Simulation summary

Formula & Symmetry & Case & Theory & Result \\
\hline
tetragonal LiInO₂(001) slab & I4₁/amd, #141 & t_film = 4.8 Å & HSE06@PBE & ionization potential 6.53 eV \\
Cs3SnPb2I9 & P-3m1 & - & PBEsol & volume 47.9 Å3/atom \\